Simulation summary

[DFT-r2SCAN] Al3CaBa2Ge3 (P-31m, #162): net magnetization = 0.00 μB/atom
[DFT-r2SCAN] ThOF2 (P-3c1): net magnetization = 0.00 μB/atom
[DFT-r2SCAN] AlLaSi (P-6m2, #187): net magnetization = 0.00 μB/atom
[DFT-r2SCAN] Cu3Mg2Gd (P4/mmm, #123): net magnetization = 0.00 μB/atom